Computed values

We ran strained cells' levels (r2SCAN, without spin-orbit coupling) on GaSbO4 (space group I41md) (temperature: 300, bands: hse06, carriers: electrons, doping: 19) and found that its deformation potential Ξ of the conduction band is 10.1 eV. We ran strained cells' levels (r2SCAN, without spin-orbit coupling) on In6O12Te (space group R-3, rhombohedral) (temperature: 900, bands: hse06, carriers: electrons, doping: 19) and found that its deformation potential Ξ of the conduction band is 7.2 eV.